According to r2SCAN, BaAgInSn2 (I-4m2) has a wavelength (dip in reflectance) of 490 nm and a reflectance (dip in reflectance) of 54 %.
At the r2SCAN level, Mg4Pd5Sn (P4/mmm) shows a wavelength (dip in reflectance) of 410 nm and a reflectance (dip in reflectance) of 39 %.
At the r2SCAN level, Ca2Ru2GeSi (P4mm) shows a wavelength (dip in reflectance) of 450 nm and a reflectance (dip in reflectance) of 35 %.
At the r2SCAN level, Sr2Mg6Si3 (P-62m) shows a wavelength (dip in reflectance) of 740 nm and a reflectance (dip in reflectance) of 43 %.
According to r2SCAN, Mg2RuZn (Imm2) has a wavelength (dip in reflectance) of 510 nm and a reflectance (dip in reflectance) of 42 %.
At the r2SCAN level, Y2CuGa3 (Pmm2) shows a wavelength (dip in reflectance) of 400 nm and a reflectance (dip in reflectance) of 40 %.
According to r2SCAN, Li4RhH6 (R-3c) has a wavelength (dip in reflectance) of 490 nm and a reflectance (dip in reflectance) of 3 %.
According to r2SCAN, VCrRh (P4/nmm) has a wavelength (dip in reflectance) of 420 nm and a reflectance (dip in reflectance) of 59 %.
According to r2SCAN, V5Mn3 (P4/mmm) has a wavelength (dip in reflectance) of 460 nm and a reflectance (dip in reflectance) of 54 %.
According to r2SCAN, NbPtCuZn (F-43m) has a wavelength (dip in reflectance) of 570 nm and a reflectance (dip in reflectance) of 52 %.
According to r2SCAN, Mg3IrAl3Ge2 (P-62m) has a wavelength (dip in reflectance) of 460 nm and a reflectance (dip in reflectance) of 47 %.
According to r2SCAN, NiAl2Si2 (Immm) has a wavelength (dip in reflectance) of 700 nm and a reflectance (dip in reflectance) of 51 %.